Computed values

arsenic telluride, sheet, both in-plane lattice constants changed by +1.2% | GLLB-SC | effective mass of electrons: 0.11 m_e
spinel magnesium orthogermanate | PBEsol | effective mass of electrons: 0.33 m_e
chalcopyrite copper aluminum disulfide (space group #122) | PBEsol | effective mass of electrons: 0.21 m_e; vs observed: electron mass 0.12 m_e (single crystal, exciton reflectivity analysis)
Al$_2$AsP (space group #160) | r2SCAN+rVV10 | effective mass of electrons: 0.32 m_e
HfS$_6$SnZr (space group #156), (0001) biaxial strain, ε = +1% | LDA | effective mass of electrons: 0.52 m_e
MgN$_4$Si$_2$Zn (space group #7), (001) biaxial strain, ε = -1% | PBE | effective mass of electrons: 0.35 m_e
AlCu$_2$InO$_4$ (space group #12), (001) biaxial strain, ε = -1% | r2SCAN | effective mass of electrons: 0.55 m_e
gold(I) bromide (space group #138), (001) biaxial strain, ε = -1.2% | LDA | effective mass of electrons: 0.62 m_e
BeMgO$_2$ (space group #156) | PBEsol | effective mass of electrons: 0.41 m_e
rhombohedral AlLaO$_3$ (space group #167), constrained to the AlInO$_3$ lattice | SCAN | effective mass of electrons: 0.51 m_e
Hf$_2$O$_8$SiZr (space group #115) | PBE | effective mass of electrons: 0.41 m_e
CdMgSe$_3$Zn (space group #156) | r2SCAN | effective mass of electrons: 0.14 m_e